Calculated properties

crystal & system & theory & remark & energy change on dissociation at 0 K [eV] \\
\hline
gas-phase dissociation SiH2(OSiMe3)⁻ → SiH2⁻ + OSiMe3 & - & ωB97M-V//ωB97X-D3(BJ) & not checked against measurements & 4.78 \\
gas-phase dissociation InMe2(vinyl)⁻ → InMe2 + C2H3⁻ & - & ωB97M-V//ωB97X-D3(BJ) & not checked against measurements & 2.71 \\
gas-phase elimination of an atomic fluorine anion from SbFBr₂⁻ to leave SbBr₂ & - & ωB97M-V//ωB97X-D3(BJ) & not checked against measurements & 3.08 \\
the gas-phase dissociation GaH2Cl⁻ → GaHCl⁻ + H & - & ωB97M-V//ωB97X-D3(BJ) & not checked against measurements & 2.01 \\
gas-phase dissociation AlMe(SMe)⁻ → AlMe + SMe⁻ & - & ωB97M-V//ωB97X-D3(BJ) & not checked against measurements & 1.85 \\
gas-phase dissociation Si(CH2tBu)F3⁻ → SiF3⁻ + CH2tBu & - & ωB97M-V//ωB97X-D3(BJ) & not checked against measurements; the ion is at best metastable; a dipole-bound anion wouldn't show in this basis & 0.90 \\
the gas-phase dissociation c-C4H7F⁺ → C4H6F (SMILES F[C]1CCC1) + H⁺ & parent molecule: fluorocyclobutane & ωB97M-V//ωB97X-D3(BJ) & not checked against measurements & 7.81 \\
gas-phase elimination of an atomic hydrogen anion from SnH(NH₂)₃⁻ to leave Sn(NH₂)₃ & - & ωB97M-V//ωB97X-D3(BJ) & not checked against measurements; the ion is at best metastable & 2.11 \\
fragmentation of gaseous CCl₂BrI⁺ to CCl₂Br⁺ and a neutral I atom & - & ωB97M-V//ωB97X-D3(BJ) & not checked against measurements; the ion is at best metastable & -0.11 \\
the gas-phase dissociation AlH(SH)⁻ → Al(SH) + H⁻ & - & ωB97M-V//ωB97X-D3(BJ) & not checked against measurements & 2.45 \\
the gas-phase dissociation PtMe⁻ → Pt⁻ + CH3 & - & ωB97M-V//ωB97X-D3(BJ) & not checked against measurements; unsure, as CCSD(T) disagrees; includes a large, rough spin-orbit shift & 2.41 \\
S(OH)⁺ → S⁺ + OH (gas phase) & - & ωB97M-V//ωB97X-D3(BJ) & not checked against measurements & 4.33 \\
gas-phase dissociation La(OMe)2⁺ → La(OMe)⁺ + OCH3 & - & ωB97M-V//ωB97X-D3(BJ) & not checked against measurements & 5.10 \\
gas-phase dissociation n-C3F7OCF=CF2⁻ → CF3CFCF2OCFCF2⁻ (rearranged) + F & parent molecule: perfluoro(propyl vinyl ether) & ωB97M-V//ωB97X-D3(BJ) & not checked against measurements & 1.77 \\
removal of one neutral oxygen atom from gaseous SnOI₂⁻ to leave SnI₂⁻ & - & ωB97M-V//ωB97X-D3(BJ) & not checked against measurements & 3.55 \\
gas-phase dissociation Mo(O)EtCl⁻ (rearranged) → Mo(O)Et⁻ + Cl & - & ωB97M-V//ωB97X-D3(BJ) & not checked against measurements; a ground state's spin is unsure & 6.11 \\